{"formula": "tetragonal YC₂", "sg": "I4/mmm", "case": "substitutional S on the C site (SC), 10% S substitution", "xc": "PBEsol", "density of states within about 0.4 eV of the Fermi level [states/eV per atom]": 0.237}
{"formula": "NiZn₆", "sg": "Cmcm", "case": "neutral Zn vacancy defect (VZn) (next to 2 Ni and 7 Zn), supercell size: 28 atoms", "xc": "r2SCAN", "density of states within about 0.4 eV of the Fermi level [states/eV per atom]": 0.300}
{"formula": "AcZn2PN4", "sg": "I-42m", "case": "neutral Zn vacancy, 32-atom cell", "xc": "DD-r²SCANH", "remark": "doubtful: the moment doesn't fit the electron count, so bands are partly filled on this k-mesh", "calculated widest gap near the Fermi level [eV]": 2.771, "calculated gap between filled and empty levels [eV]": 0.000, "net spin moment of the cell [μB]": 1.75, "largest spin moment on one atom [μB]": 0.123}
{"formula": "NaLi₃H₄Se₄", "sg": "P2", "xc": "PET-OMAD-S (machine-learned potential)", "energy of formation [eV per atom]": -0.6}
{"formula": "FeIrGa", "sg": "P6̄2m", "case": "(101̄0) surface plane, 16.4 Å thin film", "xc": "HSE06", "net moment [μB per atom]": 1.2}
{"formula": "CN", "sg": "Pnnm", "case": "Co substituting for C, 1 in 16", "xc": "r²SCAN+rVV10", "net spin moment of the cell [μB]": 1, "largest spin moment on one atom [μB]": 0.590}
{"formula": "W₃PN₂", "sg": "R32", "xc": "PET-MAD-S 1.6 (machine-learned potential)", "remark": "doubtful: the cell and its end members may not have kept one structure", "energy of mixing from WN and WP in the P-6m2 structure [meV/atom]": 259.7}
{"formula": "AgCu2", "case": "(11-20) film, about 8 Å thick ({211} on the underlying cubic axes), with Rh for the outermost Ag", "xc": "PBEsol", "work function [eV]": 4.8}
{"formula": "Sr2Ca6IrPd", "sg": "Fm-3m", "case": "neutral N interstitial, 40-atom cell", "xc": "r2SCAN", "density of states within about 0.4 eV of the Fermi level [states/eV per atom]": 0.658}
{"formula": "HfCu₄Zn₄", "sg": "I4/mmm", "case": "(110) surface plane, 11.9 Å thin film", "xc": "PBEsol", "surface energy [J/m²]": 1.4}
{"formula": "U₂AsN₂", "sg": "P3̄m1", "case": "neutral N vacancy defect (VN), vs. pure elements, 30 atoms/cell", "xc": "PBEsol", "defect formation energy [eV]": 3.7}
{"formula": "V₄AuSiC₂", "sg": "P6̄m2", "case": "(112̄0) surface plane, 4.4 Å thin film", "xc": "rMS-RPBEl", "work function [eV]": 3.9}
{"formula": "CsKIn2Pb2", "sg": "P4mm", "case": "neutral K vacancy, 24-atom cell", "xc": "HSE06", "remark": "doubtful", "density of states within about 0.4 eV of the Fermi level [states/eV per atom]": 0.297}
{"formula": "PdGaO₂", "sg": "R3̄m", "case": "(112̄0) surface plane, 4.4 Å thin film", "xc": "PBEsol", "work function [eV]": 4.4}
{"formula": "La2Ir3PtSn4", "sg": "P-4m2", "case": "neutral Ir vacancy (5-fold site), 30-atom cell", "xc": "rev-vdW-DF2", "density of states within about 0.4 eV of the Fermi level [states/eV per atom]": 0.664}
{"formula": "AlPSe₃", "sg": "R3", "case": "2D sheet, 2L", "xc": "vdW-DF3-opt2", "mean electron mass [electron masses]": 0.21}